{"compound": "Na3CuGeSi3", "space_group": "Pmn21, no. 31", "method": "r2SCAN meta-GGA", "energy of formation [eV per atom]": -0.1}
{"compound": "Nb2O5", "space_group": "P42/m, no. 84", "method": "r2SCAN meta-GGA", "bulk modulus [GPa]": 47}
{"compound": "CdZnSb2", "space_group": "P212121, no. 19", "method": "r2SCAN+rVV10", "volume [Å³ per atom]": 26}
{"compound": "LiScNiGe", "space_group": "F-43m, no. 216", "system": "(331) face, non-spin-polarized", "method": "r2SCAN+rVV10", "remark": "may be polar", "surface energy [J/m²]": 1.6}
{"compound": "Ta2WAu", "space_group": "P4/nmm", "method": "r2SCAN meta-GGA", "shear modulus [GPa]": 92, "Young's modulus [GPa]": 244}
{"compound": "KNa10Al11O22", "space_group": "Cm, no. 8", "method": "r2SCAN meta-GGA", "energy of formation [eV per atom]": -2.8}
{"compound": "La4O4TeSe", "space_group": "P-3m1, no. 164", "method": "evGW0", "calculated band gap [eV]": 2.9}
{"compound": "Zn15GeSe16", "space_group": "I-43m, no. 217", "system": "H interstitial defect", "method": "the study of a defect (r2SCAN, against HSE06's band edges, with one trapped carrier's self-interaction removed)", "defect's formation energy in mid-gap, under the growth that favours it [eV]": 1.17}
{"compound": "Ba24Zr3TcO31Cl", "space_group": "P4mm, no. 99", "method": "r2SCAN meta-GGA", "net moment [μB per atom]": 0.0}
{"compound": "Pb2Y15In15O48", "space_group": "P1, no. 1", "system": "(-111) face", "method": "r2SCAN meta-GGA", "remark": "may be polar", "surface energy [J/m²]": 1.3}
{"compound": "Re2PtC", "space_group": "P63/mmc, no. 194", "method": "r2SCAN meta-GGA", "net moment [μB per atom]": 0.0}
{"compound": "Ni8In3GaTaTe8", "space_group": "P63/mmc, no. 194", "method": "HSE06 hybrid DFT", "calculated band gap [eV]": 0.0}
{"compound": "Ti3NbC4", "space_group": "Cmmm, no. 65", "method": "r2SCAN meta-GGA", "surface energy of the lowest termination of the easiest face at the C-rich limit [J/m²]": 1.53, "work function of the lowest termination of the easiest face at the C-rich limit [eV]": 3.84}
{"compound": "Cd2Cr3IrS8", "space_group": "Pmma, no. 51", "method": "r2SCAN meta-GGA", "shear modulus [GPa]": 36, "Young's modulus [GPa]": 96}
{"compound": "Mg3WN4", "space_group": "Pmn21", "method": "HSE06 hybrid DFT", "net moment [μB per atom]": 0.0}
{"compound": "ScNb2Tc2", "space_group": "I4/mmm, no. 139", "method": "r2SCAN meta-GGA", "energy of formation [eV per atom]": -0.3}